DFT results

the Ni3Sn4(20-1) (C2/m)/CuInO2(01-12) (R-3m) interface was studied in r2SCAN+rVV10, where its smallest cross-interface atomic separation equals 2.06 Å and its interface dipole Δ equals 0.132 eV.

the Ag(100) (Fm-3m)/BaO2(001) (I4/mmm) interface was studied in r2SCAN+rVV10, where its smallest cross-interface atomic separation equals 2.27 Å and its interface dipole Δ equals 0.377 eV.

the TiRu(100) (Pm-3m)/Lu2Ti2O7(100) (Fd-3m) interface was studied in r2SCAN+rVV10, where its smallest cross-interface atomic separation equals 1.92 Å and its interface dipole Δ equals -1.92 eV.

Within r2SCAN+rVV10, the CuAl(001) (C2/m)/SrAgP(10-10) (P63/mmc) interface is found to have a smallest cross-interface atomic separation of 2.26 Å and an interface dipole Δ of 0.731 eV.

P4/mmm TiAl(101) on Pnma Sr3SiO(100) was studied in r2SCAN+rVV10, where its smallest cross-interface atomic separation equals 3.02 Å and its interface dipole Δ equals 2.20 eV.

Within r2SCAN+rVV10, Fd-3m NdMg2(110) on I-42d CdSnAs2(110) is found to have a smallest cross-interface atomic separation of 2.68 Å and an interface dipole Δ of -1.35 eV.

the Ti3Al(10-10) (P63/mmc)/Pb2O3(10-2) (P21/c) interface was studied in r2SCAN+rVV10, where its smallest cross-interface atomic separation equals 1.79 Å and its interface dipole Δ equals -0.801 eV.

the Sn(110) (I41/amd)/SiO2(100) (I-42d) interface was studied in r2SCAN+rVV10, where its smallest cross-interface atomic separation equals 2.07 Å.